crystal, space group, theory, density [g/cm³], mean distance to the nearest neighbour [Å], lattice constant a [Å], lattice constant b [Å], lattice constant c [Å], β of the conventional cell [°]
BaZnSeS, P2/m, PBEsol, 4.064, 2.587, 6.973, 5.213, 7.086, 95.47